Ir2AlInO8 [P-1, No. 2] was studied in revTPSS (remark: doubtful: it includes the strain energy of another functional's geometry), where its ΔH_mix relative to IrInO4 (P21/c) and IrAlO4 (P21/c) equals 27.35 meV atom⁻¹.